Simulation summary

Crystal; Symmetry; Theory; Result
CsMgPdF5; No. 63; r²SCAN+rVV10; volume 14.4 Å³/atom
Sr2InIrO6; C2/m; r²SCAN; "largest atomic moment 0.81 μB; magnetisation 0.00 T; lead of parallel spins over the best other order -20 meV per magnetic atom"